DFT results

At the rev-vdW-DF2 level, cyclo[CH2CH2CH2CHCH] adsorbed on Ru(10-11) shows a shortest adsorbate-to-substrate C–Ru bond distance of 2.15 Å, a shortest adsorbate-to-substrate H–Ru bond distance of 1.94 Å, a d_max(C-H) within the adsorbate of 1.16 Å and a d_max(C-C) within the adsorbate of 1.54 Å.